Simulation summary

| formula | space group | method | remark | result |
|---|---|---|---|---|
| rhombohedral GeCr2SiS6 | R3, #146 | rVV10 | not the ground state | C33 41.39 GPa; C44 8.44 GPa; maximum local spin moment 2.689 μ_B; νH 0.273 |
| hexagonal Ta2NbP3 | P-62c, #190 | GGA-PBEsol | - | C33 284.6 GPa; C44 84.09 GPa |